Simulation summary

[MACE-MPA-0 (machine-learned potential)] YHgO6I in No. 149: incompressibility = 121 GPa